Simulation summary

compound, space group, system, method, remark, ΔE_f [eV atom⁻¹]
monoclinic PtNiGeSi, "P21, no. 4", -, PET-OMat-S (machine-learned potential), -, -0.32
Al2GaB3N3P3, P-62m, -, LDA, -, -0.46
Rh2Co4Ni, Imm2, -, PBE, -, 0.05
trigonal Ba2Sr3Ta2Nb2O15, "P3m1, no. 156", -, r2SCAN, -, -3.26
monoclinic Bi3SbSe3Te3, "Cm, no. 8", -, PET-MAD-S 1.6+D3(BJ) (machine-learned potential), -, -0.30
rhombohedral InGaSe3, "R3m, no. 160", "nanosheet, 1 ML", PBE+D4, -, -0.45
ZrSc2Ru3P3, Amm2, -, WC, doubtful: it includes the strain energy of another functional's geometry, -1.22
monoclinic PTeAsSe2, "Cm, no. 8", -, PBE+D3(BJ), -, -0.02
monoclinic IrTeSe, "Cm, no. 8", -, r2SCAN, -, -0.36
Cd3HgTe2S2, Cm, -, PBEsol, -, -0.36
SnGeSSe, -, nanosheet, PBEsol, -, -0.28
cubic Al3GaAs4, "P-43m, no. 215", -, PET-OMAD-S (machine-learned potential), -, -0.40